r2SCAN + spin-orbit coupling run on Mn3ZnGa2 [#123] finished: magnetocrystalline anisotropy constant = -0.25 MJ/m³, magnetic anisotropy ΔE = -0.044 meV per magnetic atom
r2SCAN+rVV10 run on Np(BH4)4 [#137] (remark: has imaginary modes; without LO-TO splitting) finished: ω_max(Γ) = 2656 1/cm